DFT results

6H-SiC (0001)–RuSb interface
functional: r2SCAN
areal energy density of the interface: 1.24 J m-2

Pt (111) on top of Li$_{2}$CO$_{3}$ (001)
functional: r2SCAN+rVV10 with HSE06 band edges
n-type SBH: 4.98 eV

cubic InAs (110) covered by cubic CuI (110), coincidence cell 2
functional: r2SCAN+rVV10 with dielectric-dependent hybrid r2SCAN band edges
remark: this method missed its lab check
valence band discontinuity ΔE$_{v}$ (positive if higher in CuI): -0.20 eV
conduction band discontinuity ΔE$_{c}$ (positive if higher in CuI): 2.45 eV

B3 BeTe (110) covered by tetragonal AlGaAs$_{2}$ (100) [zincblende (110)]
functional: HSE06
remark: not checked against measurements
valence band discontinuity ΔE$_{v}$ (positive if higher in AlGaAs$_{2}$): -0.01 eV
conduction band discontinuity ΔE$_{c}$ (positive if higher in AlGaAs$_{2}$): -0.62 eV

MoTeS/WSe$_{2}$ vdW heterojunction
functional: r2SCAN+rVV10 with HSE06 band edges
remark: this method failed a lab check: barrier for holes
valence band discontinuity ΔE$_{v}$ (positive if higher in WSe$_{2}$): 0.946 eV

largely disordered Ti3Ba on amorphous HfO2 with 4.5 O/nm² between them
functional: r2SCAN
remark: a learned potential made the glass
electrode work function (WF) after interface cleavage: 2.567 eV

a-Dy$_{0.7}$Hf$_{0.3}$O$_{1.65}$–4H-SiC interface
functional: r2SCAN with hybrid band edges
remark: a learned potential made the glass; this method failed a lab check: barrier for electrons; 4f levels left out
conduction band offset (CBO, Dy$_{0.7}$Hf$_{0.3}$O$_{1.65}$ relative to 4H-SiC): 0.062 eV

interface of Al$_{0.125}$Ga$_{0.875}$As$_{0.875}$P$_{0.125}$ with AlAs, strained to GaAs (001)
functional: HSE06+SOC
conduction band discontinuity ΔE$_{c}$ (positive if higher in AlAs): -0.043 eV
valence band discontinuity ΔE$_{v}$ (positive if higher in Al$_{0.125}$Ga$_{0.875}$As$_{0.875}$P$_{0.125}$): 0.476 eV
calculated bandgap of Al$_{0.125}$Ga$_{0.875}$As$_{0.875}$P$_{0.125}$: 1.539 eV
calculated bandgap of AlAs: 1.971 eV

PtSeS/HfSSe vdW heterojunction
functional: r2SCAN+rVV10 with HSE06 band edges
conduction band discontinuity ΔE$_{c}$ (positive if higher in PtSeS): 0.207 eV

CsCl-type HoRh (110)/γ-Mg$_{2}$GeO$_{4}$ (110)
functional: r2SCAN+rVV10 with HSE06 band edges
remark: this method failed a lab check: a barrier's change between two metals on one substrate; 4f levels left out
n-type SBH: 0.88 eV
p-type SBH: 4.37 eV

In0.0625Ga0.9375As0.25P0.75/AlP on AlP(001)
functional: HSE06+SOC
conduction band discontinuity ΔE$_{c}$ (positive if higher in AlP): -0.569 eV
valence band discontinuity ΔE$_{v}$ (positive if higher in In$_{0.0625}$Ga$_{0.9375}$As$_{0.25}$P$_{0.75}$): 0.829 eV
calculated bandgap of In$_{0.0625}$Ga$_{0.9375}$As$_{0.25}$P$_{0.75}$: 1.990 eV
calculated bandgap of AlP: 2.250 eV

cubic LuPd (110)/cubic ZnSe (110)
functional: r2SCAN+rVV10 with HSE06 band edges
remark: this method failed a lab check: a barrier's change between two metals on one substrate
n-type SBH: 0.59 eV
p-type SBH: 1.75 eV

Td-MoTe$_{2}$/monolayer ZrS$_{2}$
functional: r2SCAN+rVV10
unrelaxed work of adhesion: 0.252 J m-2
vertical separation d$_{z}$ at the interface: 3.323 angstrom
work function Φ of the contact: 4.780 eV
E$_{vac}$(with sheet) − E$_{vac}$(without sheet): 0.544 eV

hexagonal CdSe (10$\bar{1}$0) covered by rhombohedral KNdTe$_{2}$ (10$\bar{1}$1)
functional: r2SCAN+rVV10 with HSE06 band edges
remark: 4f levels left out
valence band discontinuity ΔE$_{v}$ (positive if higher in KNdTe$_{2}$): 0.65 eV
conduction band discontinuity ΔE$_{c}$ (positive if higher in KNdTe$_{2}$): 0.78 eV

body-centered cubic Mo (110) on top of orthorhombic AlTaO$_{4}$ (010)
functional: r2SCAN+rVV10
remark: this method failed a lab check: work of separation
ideal work of separation: 1.72 J m-2

cubic LaCd (100) on top of defect chalcopyrite ZnAl$_{2}$Te$_{4}$ (100)
functional: r2SCAN+rVV10
remark: this method failed a lab check: work of separation
ideal work of separation: 1.88 J m-2

trirutile MgSb$_{2}$O$_{6}$ (100) on top of cubic BaZrO$_{3}$ (100)
functional: r2SCAN+rVV10
ideal work of separation: 1.38 J m-2
shortest interfacial contact distance: 1.89 angstrom
interfacial dipole energy: 1.93 eV

HfPt/a-HfSiO$_{4}$
functional: r2SCAN
remark: a learned potential made the glass
electrode work function (WF) after interface cleavage: 3.557 eV
unrelaxed W$_{sep}$: 2.425 J m-2

Li (interstitial) at the boundary between the Si$_{0.5}$Ge$_{0.5}$ layer and the underlying Si(111), 1.95×10¹⁴/cm²
functional: HSE06
remark: the alloy is an ordered stand-in
ΔE (interstitial in Si bulk minus main interface site): 0.03 eV
energy difference, interfacial interstitial minus principal interface site: 0.00 eV
interstitial site energy in the bulk-like region of Si$_{0.5}$Ge$_{0.5}$, referenced to the main interfacial site: -0.01 eV

rhombohedral AgScO$_{2}$ (01$\bar{1}$2) on top of tetragonal GeO$_{2}$ (100)
functional: r2SCAN+rVV10
ideal work of separation: 0.81 J m-2
shortest interfacial contact distance: 1.79 angstrom
interfacial dipole energy: -1.17 eV

I-42d CuInSe2(110) on Pnma LaYO3(100)
functional: r2SCAN+rVV10
ideal work of separation: 1.13 J m-2
shortest interfacial contact distance: 1.97 angstrom
interfacial dipole energy: 1.14 eV

rhombohedral Bi (01$\bar{1}$2) on top of scheelite-type CaZnF$_{4}$ (101)
functional: r2SCAN+rVV10
shortest interfacial contact distance: 2.63 angstrom
interfacial dipole energy: -0.96 eV

Fm-3m HfC(100) on P-1 Fe3Al2Si3(001)
functional: r2SCAN+rVV10 with HSE06 band edges
remark: this method failed a lab check: a barrier's change between two metals on one substrate
n-type SBH: 0.86 eV
p-type SBH: 0.14 eV

CdSe (000$\bar{1}$)–MoPt$_{2}$Si$_{3}$ interface
functional: r2SCAN with HSE06 band edges
remark: this method failed its lab check
n-type SBH: -0.08 eV
p-type SBH: 1.49 eV

interface of InAs with GaAsSb (Sb fraction 0.9375), strained to GaSb (001)
functional: HSE06+SOC
conduction band discontinuity ΔE$_{c}$ (positive if higher in GaAs$_{0.0625}$Sb$_{0.9375}$): 0.783 eV
valence band discontinuity ΔE$_{v}$ (positive if higher in InAs): -0.546 eV
calculated bandgap of InAs: 0.263 eV
calculated bandgap of GaAs$_{0.0625}$Sb$_{0.9375}$: 0.500 eV

tetragonal Pb$_{2}$ZrTiO$_{6}$ (110) [perovskite (100)] covered by rhombohedral TlBiS$_{2}$ (01$\bar{1}$2)
functional: r2SCAN+rVV10 with HSE06 band edges
valence band discontinuity ΔE$_{v}$ (positive if higher in TlBiS$_{2}$): 1.38 eV

interface of SrTiO$_{3}$ with CaSnO$_{3}$, strained to CaSnO$_{3}$ (001)
functional: a dielectric-dependent hybrid+SOC
remark: this method failed a lab check: barrier for electrons
conduction band discontinuity ΔE$_{c}$ (positive if higher in CaSnO$_{3}$): 0.526 eV

As in place of Si at the interface of NiSi(100) on Si(111), 1.3×10¹⁴ per cm²
functional: HSE06
remark: a nearly equal site gives another shift; an idealized interface; the same calculation in r2SCAN failed its lab check
Schottky barrier height for electrons, φ$_{Bn}$: 0.39 eV
p-type SBH: 0.76 eV

c-BN (110)–HfW$_{2}$ interface
functional: r2SCAN
areal energy density of the interface: 3.36 J m-2

monoclinic LaTaO$_{4}$ (100) on top of cubic ZrOS (110)
functional: r2SCAN+rVV10
ideal work of separation: 1.73 J m-2
shortest interfacial contact distance: 2.21 angstrom
interfacial dipole energy: -1.38 eV

cubic MgAl$_{2}$O$_{4}$ (110) on top of cubic FeCo (110)
functional: r2SCAN+rVV10
remark: this method missed its lab check
cross-plane DC dielectric constant of the film: 7.92

orthorhombic Ag$_{3}$Sn (100) on top of hexagonal NbSi$_{2}$ (10$\bar{1}$0)
functional: r2SCAN+rVV10
ideal work of separation: 2.08 J m-2
shortest interfacial contact distance: 2.50 angstrom
contact potential difference: 0.91 eV